First-principles data

[GGA-PBE] Li2SO (#186) (remark: doubtful: the cell and its end members may not have kept one structure): ΔE_mix vs. P63/mmc LiO and P63/mmc LiS = 64.28 meV atom⁻¹